1. polar orthorhombic (Pca21) ZrO2 with Sn on 6.25% of the cation sites, (111) film at 0% biaxial strain, one quasi-random Zr30Sn2O64 cell, uniform polarization reversal through the tetragonal structure: DFT (LDA) (remark: the same calculation in r2SCAN+rVV10 missed its lab check; real films switch at far lower fields) intrinsic switching field from the maximum slope of the energy path, forward 10.7 MV/cm, backward intrinsic coercive field (maximum-slope estimate from the switching path) 10.1 MV/cm
2. Hf<sub>0.5</sub>Zr<sub>0.5</sub>O<sub>2</sub> (polar orthorhombic Pca2₁) doped with Ba on 3.12% of the cation sublattice and charge-balanced by vacancies on 1.56% of O sites, biaxially strained (+2%) (001) film, single Zr<sub>16</sub>Hf<sub>15</sub>BaO<sub>63</sub> SQS, coherent polarization reversal, O-crossing path through Pbcm (cation planes traversed): DFT-r2SCAN (remark: the same calculation in r2SCAN+rVV10 missed its lab check; real films switch at far lower fields) intrinsic switching field from the maximum slope of the energy path, forward 16.7 MV/cm, backward intrinsic coercive field (maximum-slope estimate from the switching path) 16.6 MV/cm
3. lithium- and aluminum-codoped wurtzite ZnO, with 25% and 25% of cation sites occupied, respectively, unstressed, one Zn<sub>24</sub>Li<sub>12</sub>Al<sub>12</sub>O<sub>48</sub> SQS, uniform polarity inversion across the flat-layer hexagonal state: DFT-PBEsol (remark: the same calculation in r2SCAN+rVV10 missed its lab check; real films switch at far lower fields) intrinsic switching field from the maximum slope of the energy path, forward 15.0 MV/cm, backward intrinsic coercive field (maximum-slope estimate from the switching path) 15.6 MV/cm
4. magnesium- and vanadium-codoped wurtzite AlN, with 25% and 12.5% of cation sites occupied, respectively, unstressed, one Al<sub>30</sub>Mg<sub>12</sub>V<sub>6</sub>N<sub>48</sub> SQS, uniform polarity inversion across the flat-layer hexagonal state: DFT (LDA) (remark: the same calculation in r2SCAN+rVV10 missed its lab check; real films switch at far lower fields) intrinsic switching field from the maximum slope of the energy path, forward 11.7 MV/cm, backward intrinsic coercive field (maximum-slope estimate from the switching path) 11.8 MV/cm